Computed values

We ran r²SCAN+rVV10 on LaO(O2) in Cmcm, orthorhombic and found that its theoretical density is 5.86 g/cm³, its signed distance to the hull of all other phases (positive above) is 43 meV/atom and its E_coh per atom is 5.57 eV/atom.

We ran HSE06 on MnC6O2N6H8 in C2/m, monoclinic and found that its computed direct band gap is 5.15 eV.

We ran AFQMC on cohesion (with the RPA's size correction) on Y2O2Te in I4/mmm, tetragonal and found that its E_coh (AFQMC) is 6.603 eV/atom and its proportion of the cohesion energy arising from correlation effects is 29 %.

We ran r2SCAN on Mn5Co6Ge in Immm and found that its K0 is 207 GPa.